{"compound": "MgNiPd2", "space_group": "P4/mmm, tetragonal", "method": "DFT (PBEsol)", "average volume per atom [A^3/atom]": 13.7}
{"compound": "Te2Se", "space_group": "R3m, rhombohedral", "system": "at 0.5 GPa", "method": "rev-vdW-DF2", "average volume per atom [A^3/atom]": 30.1}